trigonal Zr3C2 [P-3m1] / LDA / cell volume per atom: 15.0 Å³/atom
orthorhombic Mo2Ru3Ir2Rh [Amm2] / HSE06 / cell volume per atom: 13.8 Å³/atom
rhombohedral LaGaCO [R-3m] / PBEsol / Debye temperature from elastic constants: 443.6 K
CdMg3O4 [P-4m2] / optB88-vdW (remark: without LO-TO splitting) / ω_max(Γ): 605 cm⁻¹
monoclinic Cs2Mg2SnTe4 [C2/m] / MS0 / hole effective mass (harmonic mean over directions): 0.795 m_0
cubic mercury peroxide (HgO2) [Pa-3] / HSE06 (remark: without LO-TO splitting) / ω_max(Γ): 922 cm⁻¹
orthorhombic LaLuAg2Cu2Zn6 [Imm2], biaxially strained by +1.6% in the (010) plane, cell otherwise fixed / r²SCAN (remark: without LO-TO splitting) / ω_max(Γ): 221 cm⁻¹
tetragonal TiW2Sb [P4_2/mmc] / LDA (VWN) / electronic density of states near the Fermi level (within about 0.2 eV): 0.529 states/eV per atom
CoSi [Immm], +1.12% shear strain between [010] and [001] / MACE-MPA-0 (machine-learned potential) / wavenumber of the lowest-lying optical phonon at the Brillouin zone centre (negative if imaginary): 109.2 cm⁻¹
trigonal HfNb2Si2C5 [P3m1] / PBEsol+DMFT / highest long-lived on-site d-electron moment in the paramagnetic (PM) phase: 0.072 Bohr magnetons / maximum short-time (τ = 0) d-shell moment: 1.618 Bohr magnetons / effective mass enhancement: 1.048
AgScGa [P63/mmc] / PET-OMat-S (machine-learned potential) (remark: without LO-TO splitting) / ω_max(Γ): 230 cm⁻¹
tetragonal KSnO3 [P4mm] / SevenNet-0 (machine-learned potential) (remark: without LO-TO splitting) / ω_max(Γ): 555 cm⁻¹
Mg4Hg3O7 [I4/mmm] / PET-OMAD-S (machine-learned potential) (remark: without LO-TO splitting) / ω_max(Γ): 629 cm⁻¹
orthorhombic ordered Cd0.2Hg0.8S [Imm2] / PET-OMat-S (machine-learned potential) / Hill-averaged shear modulus GH: 17.28 GPa / Hill-averaged Young's modulus: 46.38 GPa / νH: 0.342 / longitudinal wave velocity of the polycrystalline aggregate: 3.290 km s⁻¹ / transverse elastic wave velocity in the polycrystal: 1.611 km s⁻¹ / Debye temperature from elastic constants: 179.9 K
monoclinic BiSbTe2Br2 [Pm], in the BiSbTe2I2 lattice / optB88-vdW (remark: without LO-TO splitting) / ω_max(Γ): 162 cm⁻¹
monoclinic Sr2LaYAg2Se6 [Cm], in the Sr2YLuAg2Se6 lattice / PBEsol / computed electronic band gap: 0.52 eV
tetragonal ordered Cs0.5Rb0.5K2TeH [I4/mmm], uniaxial strain ε = -1.5% along [110] / r²SCAN / cell parameter a: 7.693 Å / unit-cell edge length c: 11.22 Å / ρ: 3.161 g cm⁻³ / mean nearest-neighbor separation: 2.958 Å / minimum first-shell distance around Te: 3.846 Å / longest Te–X distance (X = first-shell neighbor): 3.927 Å
tetragonal Hf4Pd [I4/mmm], in the Ti4Pd lattice / PET-MAD-S 1.6 (machine-learned potential) / wavenumber of the lowest-lying optical phonon at the Brillouin zone centre (negative if imaginary): 96.21 cm⁻¹
delafossite PdCoO2 [R-3m] / PET-OMAD-S (machine-learned potential) / bulk modulus B: 224 GPa [observed: bulk modulus 224 GPa (delafossite, 3rd-order Birch-Murnaghan fit, high-pressure XRD)]
monoclinic Sr2YAgSe4 [P2/m], 8 GPa / vdW-DF-cx / computed direct band gap: 0.996 eV
orthorhombic Cd3Se2Te [C222] / LDA (remark: doubtful: it includes the strain energy of another functional's geometry) / heat of formation: -0.45 eV per atom
trigonal ordered In0.5Al0.5P0.25Sb0.75 [P3m1] / PET-MAD-S 1.6 (machine-learned potential) / bulk modulus B: 51 GPa
tetragonal CaCu2Si2N [I4/mmm] / MS-PBEl / cell volume per atom: 14.9 Å³/atom
HfCu2 [P6/mmm], +2.25% biaxial strain in the (0001) plane / LDA (remark: doubtful) / total energy per atom referenced to zero strain: 10.94 meV atom⁻¹